Simulation summary

Mg2CoIr5B2 (No. 127)
functional: r2SCAN
largest atomic moment: 2.30 μB
magnetisation: 0.00 T
size of the spin polarisation at Fermi level: 0.00 %
lead of parallel spins over the best other order: -19 meV per magnetic atom

FeBeSi2 (No. 119)
functional: r2SCAN
formation energy: 0.16 eV/atom

InPaO4 (No. 60)
functional: HSE06
calculated band gap: 4.88 eV

Mn2SnSiO6 (No. 24)
functional: r²SCAN+U+rVV10
calculated least direct gap: 1.32 eV

HoNiPb5 (No. 51)
functional: r2SCAN
density: 10.89 g/cm³
energy above competing phases: 165 meV/atom
states at Fermi level: 0.46 per eV per atom

BaNi(SeO4)2 (No. 148)
functional: r²SCAN+U
volume: 13.6 Å³/atom

AuTaSe (No. 129)
functional: r²SCAN+rVV10
net magnetic moment: 0.00 μB/atom

ZrSnGe (No. 63)
functional: r2SCAN
volume: 21.7 Å³/atom